{"formula": "half-Heusler TiCoSb", "sg": "F-43m", "xc": "the RPA on a reaction (on r2SCAN's orbitals)", "energy to give off solid Sb by the RPA [eV per Sb atom]": 1.46}
{"formula": "ordered Ga0.2Al0.8Sb", "sg": "#44", "xc": "the RPA on a reaction (on r2SCAN's orbitals)", "energy to give off solid Sb by the RPA [eV per Sb atom]": 0.44}